| Compound | Symmetry | Method | Lowest optical phonon at the zone centre (negative if imaginary) [cm⁻¹] |
|---|---|---|---|
| Al3Cu3MoNb | Pmm2 | MACE-MPA-0 (machine-learned potential) | 86.07 |
| MgGeO3 | Pbca | HSE | 59.93 |
| In2Ag6Cu3 | C2/m | GGA-PBEsol | 45.40 |
| Cu4AgGa | Cmmm | HSE | -44.99 |
| AlGa5N3As3 | P3m1 | PET-OMAD-S (machine-learned potential) | 37.26 |
| Ca2HgO3 | P-3m1 | r²SCAN | 77.99 |
| Al8Hg | I4/mmm | PET-MAD-S 1.6 (machine-learned potential) | 74.51 |
| CaLaCd | I4mm | vdW-DF-cx | 96.10 |